First-principles data

| formula | symmetry | system | method | remark | result |
|---|---|---|---|---|---|
| Bi4KF13 | I-4 | O_F defect, site 2c at 0 0.5 0.25 | r2SCAN with HSE06 band edges | further charges may be stable | no. of unpaired electrons for defect charge +3 0.00; no. of unpaired electrons for defect charge +1 0.00; no. of unpaired electrons for defect charge 0 1; no. of unpaired electrons for defect charge -1 0.00 |
| MgSi2B12 | Pnma | V_Si defect, site 4c at 0.08 0.25 0.87 | r2SCAN with HSE06 band edges | - | no. of unpaired electrons for defect charge +2 0.00; no. of unpaired electrons for defect charge 0 0.00; no. of unpaired electrons for defect charge -1 1; no. of unpaired electrons for defect charge -2 0.00; no. of unpaired electrons for defect charge -3 1 |
| Ta2Sr4O9 | P63/m | Sr_i defect | r2SCAN with HSE06 band edges | further charges may be stable | no. of unpaired electrons for defect charge +2 0.00; no. of unpaired electrons for defect charge +1 1; no. of unpaired electrons for defect charge 0 0.00 |
| Au2(SeO3)2(SeO4) | Cmc21 | F on O's site, site 4a at 0 0.29 0.81 | r2SCAN+rVV10 with HSE06 band edges | - | no. of unpaired electrons for defect charge +1 0.00; no. of unpaired electrons for defect charge 0 1; no. of unpaired electrons for defect charge -1 0.00 |
| HgIn4P4S | R3m | Ni on In's site, site 3a at 0 0 0.4 | r2SCAN+rVV10 with HSE06 band edges | - | no. of unpaired electrons for defect charge +1 2; no. of unpaired electrons for defect charge -1 2 |
| Sr2TaN3 | C2/c | interstitial N | r2SCAN with HSE06 band edges | further charges may be stable | no. of unpaired electrons for defect charge +3 0.00; no. of unpaired electrons for defect charge +1 0.00; no. of unpaired electrons for defect charge 0 1; no. of unpaired electrons for defect charge -1 0.00; no. of unpaired electrons for defect charge -3 0.00 |
| Ba(ClO3)2·H2O | C2/c | F_O defect, site 4e at 0 0.8 0.25 | r2SCAN with HSE06 band edges | further charges may be stable | no. of unpaired electrons for defect charge +1 0.00; no. of unpaired electrons for defect charge 0 1; no. of unpaired electrons for defect charge -1 0.00 |
| K3BAs2 | C2/c | V_As defect | r2SCAN+rVV10 with HSE06 band edges | further charges may be stable | no. of unpaired electrons for defect charge +1 0.00; no. of unpaired electrons for defect charge 0 1 |
| Sc2C3N6 | R-3c | Mn_Sc defect | r2SCAN with HSE06 band edges | - | no. of unpaired electrons for defect charge +1 3; no. of unpaired electrons for defect charge 0 4; no. of unpaired electrons for defect charge -1 5 |
| orthorhombic perovskite SnSrO3 | Pnma | V_Sr defect | r2SCAN with HSE06 band edges | - | no. of unpaired electrons for defect charge +2 2; no. of unpaired electrons for defect charge +1 1; no. of unpaired electrons for defect charge 0 0.00; no. of unpaired electrons for defect charge -1 1; no. of unpaired electrons for defect charge -2 0.00 |
| GaLa3O6 | Cmc21 | V_La defect, site 8b at 0.19 0.39 0.04 | r2SCAN with HSE06 band edges | - | no. of unpaired electrons for defect charge +3 0.00; no. of unpaired electrons for defect charge +2 1; no. of unpaired electrons for defect charge +1 0.00; no. of unpaired electrons for defect charge 0 1; no. of unpaired electrons for defect charge -1 0.00; no. of unpaired electrons for defect charge -3 0.00 |
| Ga4GeSb2Te | I-42m | V_Sb defect | r2SCAN+rVV10 with HSE06 band edges | further charges may be stable | no. of unpaired electrons for defect charge +1 0.00; no. of unpaired electrons for defect charge -1 0.00; no. of unpaired electrons for defect charge -2 1; no. of unpaired electrons for defect charge -3 0.00 |
| RuAsSe | P21 | Ru vacancy, site 2a at 0.22 0.5 0.96 | r2SCAN with HSE06 band edges | further charges may be stable | no. of unpaired electrons for defect charge 0 0.00; no. of unpaired electrons for defect charge -1 1; no. of unpaired electrons for defect charge -2 0.00 |
| ordered Mg0.25Cd0.75O | P-43m | V_Cd defect | r2SCAN with HSE06 band edges | - | no. of unpaired electrons for defect charge +3 1; no. of unpaired electrons for defect charge +2 2; no. of unpaired electrons for defect charge +1 1; no. of unpaired electrons for defect charge 0 0.00; no. of unpaired electrons for defect charge -1 1; no. of unpaired electrons for defect charge -2 0.00 |
| rock-salt BaS | Fm-3m | Eu on Ba's site | r2SCAN+rVV10 with HSE06 band edges | further charges may be stable | no. of unpaired electrons for defect charge +1 6; no. of unpaired electrons for defect charge 0 7 |
| C20H4F10O6 | P21/c | V_C defect, site 4e at 0.33 0.7 0.42 | r2SCAN+rVV10 with HSE06 band edges | - | no. of unpaired electrons for defect charge 0 0.00; no. of unpaired electrons for defect charge -1 1 |